Calculated properties

Calculations on the point defect v$_{Tc}$[0] in CaTcF$_6$ (No. 225) (32-atom cell, μ$_i$ = μ$_i$(pure element)) with DFT-LDA yield a defect formation enthalpy ΔH$_f$ of 12.3 eV.
Calculations on the point defect v$_{Ga}$[0] in Sr$_3$GaO (No. 221) (40-atom cell, μ$_i$ = μ$_i$(pure element)) with hybrid DFT (HSE06) (remark: doubtful: it includes the strain energy of another functional's geometry) yield a defect formation enthalpy ΔH$_f$ of 1.1 eV.
With optB88-vdW, we obtain for the point defect v$_{Te}$[0] (next to 2 Cd and 2 Mg) in ordered Mg$_{0.4}$Cd$_{0.4}$Hg$_{0.2}$Te (No. 5) (30-atom cell, μ$_i$ = μ$_i$(pure element)) (remark: doubtful: it includes the strain energy of another functional's geometry) a defect formation enthalpy ΔH$_f$ of 2.4 eV.
With DFT (r2SCAN), we obtain for the point defect v$_{P}$[0] (next to 2 Al and 2 In) in In$_3$Al$_2$NP$_4$ (No. 8) (30-atom cell, μ$_i$ = μ$_i$(pure element)) a defect formation enthalpy ΔH$_f$ of 3.1 eV.
Calculations on the point defect v$_{O}$[0] (site 3 of 3) in BaCrSeO$_6$ (No. 5) (27-atom cell, μ$_i$ = μ$_i$(pure element)) with hybrid DFT (HSE06) (remark: doubtful: it includes the strain energy of another functional's geometry) yield a defect formation enthalpy ΔH$_f$ of 2.3 eV.
With MACE-MPA-0 (machine-learned potential), we obtain for a neutral Te vacancy (site 3 of 4) in Cd3Zn2SeTe4 (R3m) (40-atom cell, from the pure elements) a defect formation enthalpy ΔH$_f$ of 2.8 eV.
Calculations on the point defect Ga$_{Y}$[0] in YZn$_6$Ga$_2$ (No. 123) (36-atom cell, μ$_i$ = μ$_i$(pure element)) with DFT (r2SCAN) yield a defect formation enthalpy ΔH$_f$ of 3.6 eV.
With SCAN+rVV10, we obtain for the point defect Ni$_{i}$[0] in PdNiIn$_2$Bi (No. 156) (30-atom cell, μ$_i$ = μ$_i$(pure element)) (remark: doubtful: it includes the strain energy of another functional's geometry) a defect formation enthalpy ΔH$_f$ of 0.7 eV.
With DFT (r2SCAN), we obtain for the point defect Va$_{N}$[0] (site 1 of 2) in ZrNb$_4$VN$_6$ (No. 146) (48-atom cell, μ$_i$ = μ$_i$(pure element)) a defect formation enthalpy ΔH$_f$ of 3.1 eV.
With DFT (r2SCAN), we obtain for the point defect Cu$_{Pd}$[0] (4-fold site) in Pd$_3$CuO$_6$ (No. 65) (30-atom cell, μ$_i$ = μ$_i$(pure element)) a defect formation enthalpy ΔH$_f$ of -0.1 eV.
With PET-OMat-S (machine-learned potential), we obtain for a neutral Pd vacancy (next to 3 Mg, 6 Pd, 4 Sc and 1 Sn) in MgSc2Pd4Sn (R-3m) (32-atom cell, from the pure elements) a defect formation enthalpy ΔH$_f$ of 1.6 eV.
Calculations on a neutral P interstitial in In2Ga3P4As (Imm2) (30-atom cell, from the pure elements) with hybrid DFT (HSE06) (remark: doubtful: it includes the strain energy of another functional's geometry) yield a defect formation enthalpy ΔH$_f$ of 3.1 eV.
With MACE-MPA-0 (machine-learned potential), we obtain for the point defect Si$_{C}$[0] (site 4 of 6) in ordered Ge$_{2.5}$Si$_{1.5}$C$_3$ (No. 1) (28-atom cell, μ$_i$ = μ$_i$(pure element)) a defect formation enthalpy ΔH$_f$ of 0.7 eV.
With DFT (r2SCAN), we obtain for the point defect v$_{Al}$[0] (site 1 of 2) in barium thioaluminate (No. 125) (28-atom cell, μ$_i$ = μ$_i$(pure element)) a defect formation enthalpy ΔH$_f$ of 6.2 eV.
With r²SCAN+rVV10, we obtain for a neutral O interstitial in Co3NiAl4 (P4/mmm) (32-atom cell, from the pure elements) a defect formation enthalpy ΔH$_f$ of 0.0 eV.
With DFT (r2SCAN), we obtain for a neutral C interstitial in Ca2Pd3Au (R-3m) (24-atom cell, from the pure elements) a defect formation enthalpy ΔH$_f$ of 2.2 eV.
Calculations on a neutral Fe-on-Al antisite (14-fold site) in NdFe4Al8 (I4/mmm) (26-atom cell, from the pure elements) with DFT (r2SCAN) (remark: doubtful: it includes the strain energy of another functional's geometry) yield a defect formation enthalpy ΔH$_f$ of 0.6 eV.
Calculations on the point defect v$_{Ga}$[0] (site 2 of 2) in ordered In$_{0.125}$Ga$_{0.375}$Al$_{0.5}$As (No. 5) (32-atom cell, μ$_i$ = μ$_i$(pure element)) with DFT (PBEsol) yield a defect formation enthalpy ΔH$_f$ of 3.2 eV.
With DFT (PBEsol), we obtain for the point defect v$_{Zn}$[0] in RbKZnGe (No. 38) (32-atom cell, μ$_i$ = μ$_i$(pure element)) a defect formation enthalpy ΔH$_f$ of 1.3 eV.
Calculations on the point defect v$_{C}$[0] in Mn$_2$AuC (No. 194) (32-atom cell, μ$_i$ = μ$_i$(pure element)) with DFT (PBEsol) yield a defect formation enthalpy ΔH$_f$ of 1.6 eV.
With DFT (PBEsol), we obtain for a neutral Sr vacancy in Sr2CaPt4Ga3 (P-4m2) (30-atom cell, from the pure elements) a defect formation enthalpy ΔH$_f$ of 2.9 eV.
With SevenNet-0 (machine-learned potential), we obtain for a neutral H interstitial in AcHgO6I (P312) (27-atom cell, from the pure elements) a defect formation enthalpy ΔH$_f$ of 1.6 eV.
Calculations on the point defect v$_{In}$[0] (9-fold site) in Y$_3$AgIn$_5$ (No. 157) (27-atom cell, μ$_i$ = μ$_i$(pure element)) with vdW-DF (remark: doubtful: it includes the strain energy of another functional's geometry) yield a defect formation enthalpy ΔH$_f$ of 0.5 eV.
Calculations on the point defect v$_{Hf}$[0] (11-fold site) in Hf$_6$NiSe$_2$ (No. 157) (27-atom cell, μ$_i$ = μ$_i$(pure element)) with TM (remark: doubtful: it includes the strain energy of another functional's geometry) yield a defect formation enthalpy ΔH$_f$ of 2.0 eV.
With DFT (PBEsol), we obtain for the point defect v$_{In}$[0] in InCoSb (No. 216) (24-atom cell, μ$_i$ = μ$_i$(pure element)) a defect formation enthalpy ΔH$_f$ of 1.5 eV.
With DFT (PBEsol), we obtain for the point defect v$_{Au}$[0] (4-fold site) in Au$_4$GeP$_{10}$ (No. 160) (30-atom cell, μ$_i$ = μ$_i$(pure element)) a defect formation enthalpy ΔH$_f$ of 1.1 eV.
With DFT (r2SCAN), we obtain for the point defect v$_{Pt}$[0] (site 5 of 5) in Pt$_{12}$GaSn$_3$ (No. 123) (32-atom cell, μ$_i$ = μ$_i$(pure element)) a defect formation enthalpy ΔH$_f$ of 0.5 eV.
Calculations on the point defect Ag$_{Sc}$[0] in Cs$_2$ScAgF$_6$ (No. 225) (40-atom cell, μ$_i$ = μ$_i$(pure element)) with DFT-LDA (remark: doubtful: it includes the strain energy of another functional's geometry) yield a defect formation enthalpy ΔH$_f$ of 11.0 eV.
Calculations on the point defect v$_{C}$[0] (site 6 of 7) in Si$_5$C$_7$ (No. 6) (Si-rich limit, 24-atom supercell) with DFT (r2SCAN) yield a defect formation enthalpy ΔH$_f$ of 2.2 eV.
Calculations on the point defect v$_{Nb}$[0] (next to 3 Cu, 1 Ru and 4 W) in Nb$_4$W$_2$RuCu (No. 166) (32-atom cell, μ$_i$ = μ$_i$(pure element)) with r²SCAN+SOC (remark: doubtful: it includes the strain energy of another functional's geometry) yield a defect formation enthalpy ΔH$_f$ of 3.5 eV.
Calculations on the point defect Sb$_{Ga}$[0] (site 4 of 7) in Ga$_7$P$_6$Sb (No. 160) (42-atom cell, μ$_i$ = μ$_i$(pure element)) with TM (remark: doubtful: it includes the strain energy of another functional's geometry) yield a defect formation enthalpy ΔH$_f$ of 2.8 eV.
With DFT (r2SCAN), we obtain for the point defect v$_{P}$[0] (site 3 of 4) in InAl$_2$P$_3$ (No. 146) (48-atom cell, μ$_i$ = μ$_i$(pure element)) a defect formation enthalpy ΔH$_f$ of 4.2 eV.